Computed values

Lu2TiO5 [C2/c], neutral Ti vacancy, 32-atom simulation cell by PBEsol → M_tot per cell 4 Bohr magnetons, largest local magnetic moment (spin contribution) 0.564 Bohr magnetons
shandite-type Co3Sn2Se2, neutral Co vacancy, 28-atom simulation cell by r2SCAN (remark: doubtful) → M_tot per cell 13.31 Bohr magnetons
Mo2Ru3Ni [P-6m2], W incorporated on the Mo sublattice, dopant: W, 12.5% by PBEsol (remark: doubtful) → M_tot per cell 1.292 Bohr magnetons
Fr2NaAlCl6 [Fm-3m], Pb incorporated on the Na sublattice, 1 out of 4 by BEEF-vdW → M_tot per cell 0.998 Bohr magnetons, largest local magnetic moment (spin contribution) 0.257 Bohr magnetons